Simulation summary

A15 Ta3Au (Pm-3n), +1% biaxial strain in the (001) plane, other dimensions held / DFT-r2SCAN (remark: without LO-TO splitting) / highest-frequency Γ mode without LO–TO splitting: 222 cm^-1
GaAlAs2 (R3m) / DFT-r2SCAN (remark: without LO-TO splitting) / highest-frequency Γ mode without LO–TO splitting: 379 cm^-1